gas-phase ion-pair formation e⁻ + Y(NH2)(NEtMe)2 → Y(NH2)(NEtMe)⁻ + NEtMe⁺ (rearranged) + e⁻
functional: B2GP-PLYP-D3(BJ)//ωB97X-D3(BJ)
remark: not checked against measurements
thermodynamic energy threshold E_thr at 0 K: 8.08 eV

gas-phase dissociative electron attachment e⁻ + Ni(MeCp)H → NiH + MeCp⁻
functional: CCSD(T)//ωB97X-D3(BJ)
remark: not checked against measurements
thermodynamic energy threshold E_thr at 0 K: 1.46 eV

gas-phase dissociative ionization e⁻ + VH(OEt)3 → VH(OEt)2⁺ + OEt + 2 e⁻
functional: B2GP-PLYP-D3(BJ)//ωB97X-D3(BJ)
remark: not checked against measurements; a structure keeps a stray imaginary mode
thermodynamic energy threshold E_thr at 0 K: 10.57 eV

gas-phase dissociative ionization e⁻ + Ta(NtBu)(OH) → Ta(NtBu) + OH⁺ + 2 e⁻
functional: CCSD(T)//ωB97X-D3(BJ)
remark: not checked against measurements
thermodynamic energy threshold E_thr at 0 K: 18.04 eV